{"compound": "amorphous SiO2 with 4.1 OH per nm²", "system": "reaction Ru(tmm)(CO)3 → Ru(tmm)(CO)2* + CO (Ru(tmm)(CO)3 = tricarbonyl(trimethylenemethane)ruthenium) at a full inhibitor layer of 2,2,6,6-tetramethyl-3,5-heptanedione (enol) (bound by Hthd + OH* → C11H19O2* + H2O; 1.4 per nm²), 1.45 nm² cell, gas at 10 Pa", "method": "transition-state theory on r2SCAN+rVV10", "remark": "not checked against measurements; an unconfirmed saddle; one patch of a glass that a learned potential made; the reference layer relaxed to a lower form; the separated products may be too high; the slab has a lower form; with estimated vibrations", "log10 of the net rate per site in s⁻¹, ignoring competing reactions (150 °C)": -22.3, "log10 of the net rate per site in s⁻¹, ignoring competing reactions (250 °C)": -18.4, "log10 of the net rate per site in s⁻¹, ignoring competing reactions (350 °C)": -15.7}